Simulation summary

DFT (LDA) gives La2Hg (No. 194) (remark: doubtful: it includes the strain energy of another functional's geometry) a formation energy of -0.36 eV per atom.